Simulation summary

According to r2SCAN ΔSCF on r2SCAN+rVV10 geometries, a surface Al atom (bonded to 7 Al, and to Cl and W of the adsorbate; 0.3 Å above the adsorbate-free surface's top heavy atom) beside intact adsorbed WCl5 on Al(111) (clean surface) (coverage 0.91 × 10¹⁴ cm⁻²) (remark: its lab check passed, but had no case like this; may be in another magnetic state) has a core-level Al 2p3/2 binding energy (from the Fermi level, calibrated to one measured line) of 72.86 eV, a core-level Al 2p3/2 binding-energy shift (relative to the substrate's own line) of 0.21 eV, an initial-state part of the Al 2p3/2 shift (relative to the substrate's own line) of 0.46 eV and a final-state (screening) part of the Al 2p3/2 shift (relative to the substrate's own line) of -0.25 eV.